Calculated properties

NbIrSe4 (Cm, #8) / r2SCAN and r2SCAN+rVV10 / electronic permittivity 15.5 / ionic permittivity 5.44 / refractive index 3.93 / birefringence 1.619 / reflectance below the gap 0.354 / electronic polarisability 26.0 Å³ per formula unit
PbCo2(HPO3)3 (Cm, #8) / r2SCAN+U and HSE06 / electronic permittivity 3.19 / ionic permittivity 11.8 / refractive index 1.79 / birefringence 0.044 / reflectance below the gap 0.080 / electronic polarisability 21.0 Å³ per formula unit